r2SCAN run on a-InGaZnO₄ cooled at a rate of 270 × 10¹² K/s, Ga atom (bonded to 4 O; 2.85 Å from the defect) at an O vacancy holding two H (charge +2; as one H on metal and a hydroxyl; the missing O was bonded to 2 Ga and 1 Zn; nearest metals Ga at 1.8 Å, Zn at 1.9 Å, Ga at 2.4 Å, In at 2.8 Å and Zn at 3.6 Å) (remark: not checked against measurements; a learned potential made the glass; includes a lasting rearrangement of the glass; without the cell's charged background, about 0.2 eV higher per unit of positive charge; with the core hole its sign may differ) finished: initial-state Ga 1s binding-energy shift (relative to its element's mean in the defect-free film) = -0.14 eV, initial-state Ga 1s binding-energy shift (relative to the same atom without the defect) = 0.18 eV